First-principles data

r2SCAN predicts that an O atom (bonded to 2 Ga and 1 Zn; 3.20 Å from the defect) at an O vacancy holding one H (charge -1; as H on metal; the missing O was bonded to 4 In; nearest metals In at 1.9 Å, In at 2.0 Å, In at 2.5 Å, In at 2.7 Å and Ga at 3.6 Å) in low-density amorphous InGaZnO4 (5.53 g/cm³) (remark: such values missed their lab check; a learned potential made the glass; metals trap two of the electrons, and in HSE06 such forms are almost never as stable as charge +1; includes a lasting rearrangement of the glass) has a ¹⁷O quadrupole coupling C_Q (eQV_zz/h) of 4.79 MHz and an electric field gradient asymmetry parameter of 0.55.